DFT results

formula, symmetry, case, method, longest distance from Sc to its first shell of neighbours [Å], strain normal to the (010) plane [%]
ordered Sc₀.₈In₀.₂N, "Immm, orthorhombic", biaxially strained by -0.8% in the (010) plane, GGA-PBE, 2.287, 0.552